{"compound": "monoclinic Ag2SnSb", "space_group": "P21/m, #11", "method": "r²SCAN", "a-axis lattice constant [Å]": 6.254, "lattice parameter b [Å]": 3.432, "lattice parameter c [Å]": 8.585}
{"compound": "CdSiN2", "space_group": "I-42d", "method": "r²SCAN", "a-axis lattice constant [Å]": 4.801, "lattice parameter c [Å]": 8.164}
{"compound": "tetragonal Fe3CoNi(110) surface", "space_group": "P4mm, #99", "system": "3.5 Å slab", "method": "r²SCAN", "remark": "doubtful: it includes the strain energy of another functional's geometry", "E_surf [J/m^2]": 2.35}
{"compound": "Co2Ni", "space_group": "I41/amd", "method": "r2SCAN+rVV10", "average DOS within approximately ±0.4 eV of the Fermi level [states/eV per atom]": 0.864, "spin polarization near the Fermi level [%]": -68.75, "largest atomic spin magnetic moment [μB]": 1.995}
{"compound": "tetragonal WRu3CoSi5(110) surface", "space_group": "P4mm, #99", "system": "6.2 Å slab", "method": "HISS", "remark": "doubtful: it includes the strain energy of another functional's geometry", "E_surf [J/m^2]": 1.69}
{"compound": "MgAl2O4", "space_group": "Cmcm", "system": "Ta substituting for Mg, 1 in 10", "method": "r²SCAN", "cell spin magnetic moment [μB]": 1, "largest atomic spin magnetic moment [μB]": 0.542}
{"compound": "hexagonal LiO", "space_group": "P63/mmc", "system": "W substituting for Li (site 2 of 2), 1 in 16", "method": "r²SCAN", "cell spin magnetic moment [μB]": 1, "largest atomic spin magnetic moment [μB]": 0.250}
{"compound": "rhombohedral MnC2O6", "space_group": "R-3, #148", "system": "sheet, N = 4 layers", "method": "r²SCAN", "remark": "doubtful: the result may have an error that comes from the set-up or the analysis", "me* [m_0]": 5.48}
{"compound": "monoclinic KCu3Se2", "space_group": "C2/m, #12", "system": "neutral K_i, 36-site supercell, all Δμ = 0 relative to the elemental phases", "method": "r²SCAN", "energy of formation [eV]": 1.70}
{"compound": "monoclinic CaMg3Zn(010) surface", "space_group": "P21/m, #11", "system": "8.5 Å slab", "method": "HSE06", "remark": "doubtful: it includes the strain energy of another functional's geometry", "E_surf [J/m^2]": 0.72}
{"compound": "tetragonal Zr3Ge2", "space_group": "P4/mbm, #127", "system": "neutral V_Zr (6-fold site), 30-atom supercell, Zr-rich conditions", "method": "HSE06", "remark": "doubtful: it includes the strain energy of another functional's geometry", "energy of formation [eV]": 4.00}
{"compound": "Pd2ZnIn", "space_group": "Fm-3m", "system": "neutral Zn vacancy, 32-atom cell", "method": "r2SCAN+SOC", "average DOS within approximately ±0.4 eV of the Fermi level [states/eV per atom]": 0.371}
{"compound": "monoclinic Zr2TiC2", "space_group": "C2/m, #12", "system": "neutral V_Zr (5-fold site), 30-site supercell, all Δμ = 0 relative to the elemental phases", "method": "r²SCAN", "energy of formation [eV]": 7.11}
{"compound": "monoclinic FeCo4Pd3Pt3Cu", "space_group": "Pm, #6", "method": "r²SCAN", "volume per atom [A^3/atom]": 13.5}
{"compound": "Ta2NbWCo8", "space_group": "P3m1", "method": "HSE06", "remark": "doubtful: the cells may be in different spin or electronic states, so their differences needn't come from the stated change", "average DOS within approximately ±0.4 eV of the Fermi level [states/eV per atom]": 0.514, "spin polarization near the Fermi level [%]": -7.42, "largest atomic spin magnetic moment [μB]": 2.177}
{"compound": "CaSn2Se3", "space_group": "C2/m", "method": "r2SCAN+rVV10", "formation energy [eV atom⁻¹]": -1.05}